* PbLi6Si [P4/mmm], compare: mixture: PBE against the same mixture formation energy from competing phases (GGA-PBE) 30 meV atom⁻¹
* Sn2VTi3N2 [P3m1]: r2SCAN total magnetic moment per atom 0.00 Bohr magnetons per atom
* ZrBrCl [P-6m2], temperature: 300: Boltzmann equation in PET-MAD (on a structure that the potential relaxed and DFT didn't) κ-weighted median phonon MFP (MLIP, BTE, 300 K) 69.9 nm
* Ir2KSi2 [I4/mmm]: r2SCAN density 8.56 g/cc, E_hull (compound itself excluded from the hull) 43 meV atom⁻¹, Fermi-level density of states 0.40 per eV per atom
* marcasite-type OsSb2: r2SCAN κL (avg., isotopically pure, 300 K, r2SCAN-BTE) 26.39 W m-1 K-1, τ_4ph⁻¹/τ_tot⁻¹ for heat-carrying modes (r2SCAN-BTE, T = 300 K) 6 %
* Co2ThB2 [I4/mmm], wavelength: 633, thickness: 10: r2SCAN, from the optical spectrum plasma frequency ωp of the free electrons 4.32 eV
* AlHS [P3m1]: r2SCAN electron band mass 0.53 m0
* Ba2YAsO6 [Fm-3m]: r2SCAN, of the electrons alone, at long wavelengths index of refraction 2.030, birefringence Δn 0.000
* half-Heusler IrHfSb: DD-r2SCANH with spin-orbit coupling calculated bandgap 1.60 eV
* Zr2ScN [P63/mmc]: r2SCAN total magnetic moment per atom 0.00 Bohr magnetons per atom
* Li2CdSiS4 [Pmn21]: r2SCAN, static, by perturbation theory powder-averaged static SHG coefficient 3.77 pm/V, maximum static SHG coefficient for parallel polarizations 7.16 pm/V
* Hg3Rb2Se4 [C222]: r2SCAN+rVV10 calculated bandgap 0.62 eV
* Be2Mn [P63/mmc]: r2SCAN maximum local magnetic moment 3.06 μB, saturation magnetization 0.00 T, abs(P(EF)) 0.0 %, magnetic energy difference ΔE = E_other − EFM (lowest-energy other order) -226 meV per magnetic atom
* L11 CuPt [R-3m]: r2SCAN heat of formation -0.18 eV atom⁻¹
* CrNiCsI6 [F-43m]: r2SCAN+rVV10 density 4.90 g/cc, E_hull (compound itself excluded from the hull) 246 meV atom⁻¹, energy of cohesion 2.58 eV atom⁻¹, Fermi-level density of states 0.35 per eV per atom
* GeCl2 [Pnma]: r2SCAN mh* along the heaviest direction 3.24 m0, energy separation to the next band at the valence band maximum 0.14 eV, minimum interband spacing to the next-higher band over near-edge electron states 0.00 eV, minimum energy spacing between the highest and second-highest valence bands near the band edge 0.07 eV, mean m* of the heavier charge carrier (r²SCAN) 2.29 m0, r2SCAN ratio of the larger to the smaller of the average electron and hole effective masses 2.88
* orthorhombic perovskite ScTmO3: r2SCAN heat of formation -3.90 eV atom⁻¹
* VRuAs [F-43m]: r2SCAN (remark: without LO-TO splitting) highest optical phonon frequency at Γ 259 cm^-1
* BiAgNa2 [Cmcm]: r2SCAN+rVV10 (remark: without LO-TO splitting) highest optical phonon frequency at Γ 188 cm^-1
* RhCuRb2Br6 [I4]: r2SCAN+rVV10 total magnetic moment per atom 0.00 Bohr magnetons per atom
* B35 SnCo: r2SCAN density 8.85 g/cc
* RbGeCl3 [P21/m]: r2SCAN+rVV10 total magnetic moment per atom 0.00 Bohr magnetons per atom
* AlO(OH) [R3m]: r2SCAN+rVV10 density 3.19 g/cc, energy of cohesion 5.47 eV atom⁻¹; vs lab value: AlO(OH) (phase not stated): density = 3.014 g/cm³
* AlCsSbBr7 [Cm]: r2SCAN heat of formation -1.25 eV atom⁻¹
* tetragonal TlSe [I4/mcm]: r2SCAN+rVV10 density 8.32 g/cc, E_hull (compound itself excluded from the hull) -26 meV atom⁻¹, energy of cohesion 2.90 eV atom⁻¹; vs lab value: density = 8.2 g/cm³ (tetragonal)
* WPbBa2O6 [R-3]: r2SCAN electron DOS mass 1.57 m0, lightest principal electron mass 0.71 m0, m*e along the heaviest axis 0.72 m0, CB to CB+1 separation ΔE at the CBM k-point 0.40 eV, valence-band DOS effective mass 1.03 m0, hole effective mass in the lightest direction 0.45 m0
* Mg3P2 [R-3c]: r2SCAN+rVV10 density 2.17 g/cc, E_hull (compound itself excluded from the hull) 69 meV atom⁻¹, energy of cohesion 3.25 eV atom⁻¹; vs lab value: Mg3P2 (Ia-3): density = 2.055 g/cm³
* TaAcO4 [Cmc21]: r2SCAN electronic part of the relative permittivity (εel) 4.53, min. optical phonon freq. (Γ point) 37 cm^-1, highest Γ-point phonon frequency including LO–TO splitting 824 cm^-1, mean infrared-active phonon frequency 85 cm^-1
* NbMoSeS2 [P21/m], compare: mixture: LDA against the same mixture LDA energy relative to the mixture of competing phases 33 meV atom⁻¹
* AuNa2 [I4/mcm], species: O2: r2SCAN energy released on O2 uptake 7.82 eV per molecule, relative mass taken up as O2 in the first step 1.6 %
* ordered In0.5Ga0.5Br2 [Pnna]: HSE06 calculated minimum vertical gap between the valence and conduction bands 3.24 eV
* LiTl2ScCl6 [R-3]: r2SCAN+rVV10 density 4.57 g/cc, E_hull (compound itself excluded from the hull) -10 meV atom⁻¹, energy of cohesion 3.80 eV atom⁻¹; vs lab value: LiTl2ScCl6 (phase not stated): density = 4.43 g/cm³ (single crystal, undoped)